Simulation summary

rigid-ion Morse (force field) run on monoclinic MgZnO2 in No. 8 finished: cell volume per atom = 12 Å³ per atom
r²SCAN+rVV10 run on BaAlSiH in P3m1 finished: cell volume per atom = 21 Å³ per atom
PBE+D4 run on Al3PAsSb in Cm finished: cell volume per atom = 24 Å³ per atom
SevenNet-0 (machine-learned potential) run on orthorhombic HfSnZr2O6S2 in No. 42 (remark: doubtful: it relaxed to a cell whose proportions differ from the given one's by over 8%) finished: cell volume per atom = 16 Å³ per atom